monoclinic HfNb₂Te₉ [P2₁/m, No. 11] was studied in r²SCAN+rVV10, where its volume per atom equals 28 A^3/atom.
Within DFT-r2SCAN, monoclinic AcB₃O₆ [C2/c, No. 15] is found to have a mean surface energy of the equilibrium morphology of 0.67 J/m2, a proportion of the equilibrium particle surface occupied by the dominant facet type of 31 %, a particle flatness (Wulff model) of 1.24, a degree of elongation of the equilibrium particle shape of 1.44, a particle sphericity from the Wulff construction of 0.85 and a formation energy of a 5-nanometer particle of -2.921 eV atom⁻¹.
Within DFT-r2SCAN, v_In⁰ in cubic AuInZr [F4̄3m, No. 216] (under indium-rich conditions) is found to have an energy of formation of 3.9 eV.
Within DFT-r2SCAN, the (134) surface of Ca2NiSi3 [Fddd] (no spin) is found to have a γ_surf of 1.2 J/m2.